DFT results

| crystal | symmetry | system | theory | remark | surface energy [J/m^2] |
|---|---|---|---|---|---|
| TaNb2Mo3 | P4/mmm | (110) surface, 6.8 Å film | DFT-LDA | doubtful: it includes the strain energy of another functional's geometry | 3.25 |
| tetragonal Co1 Ni4 Pd3 | I4/mmm | (100) facet, 9.2 Å thick | SOGGA | doubtful: it includes the strain energy of another functional's geometry | 2.34 |
| tetragonal Ag1 Sr2 Zn1 | P4/mmm | (110) facet, 8.2 Å thick | hybrid DFT (HSE06) | doubtful: it includes the strain energy of another functional's geometry | 0.52 |
| H2V2O5 | C2/m | (100) surface, 6.0 Å film | hybrid DFT (HSE06) | doubtful: it includes the strain energy of another functional's geometry | 0.28 |
| La2AlSi | P21/m | (100) surface, 5.8 Å film | r2SCAN+D4 | - | 1.16 |
| hexagonal Ge2 Mg4 Pd1 Pt1 | P-6m2 | (11-20) facet, 8.8 Å thick | DFT (r2SCAN) | - | 0.93 |
| orthorhombic Ir5 Pt1 | Cmmm | (100) facet, 5.8 Å thick | vdW-DF-cx | doubtful: it includes the strain energy of another functional's geometry | 3.52 |
| rhombohedral ordered ScAs$_{0.5}$Sb$_{0.5}$ | R-3m | (11-20) facet, 5.9 Å thick | PET-OMat-S (machine-learned potential) | - | 1.17 |
| tetragonal Cr4 Mo1 | I4/m | (100) facet, 12.9 Å thick | r2SCAN+rVV10 | - | 3.80 |
| Y2ScGaN4 | C2/m | (010) surface, 8.1 Å film | DFT (r2SCAN) | - | 2.26 |
| orthorhombic Gd1 O4 Sr2 | Pbam | (010) facet, 10.0 Å thick | DFT (PBEsol) | - | 0.96 |
| orthorhombic Al1 Ba1 Pd2 | Pmmn | (010) facet, 10.4 Å thick | PET-MAD-S 1.6 (machine-learned potential) | - | 1.13 |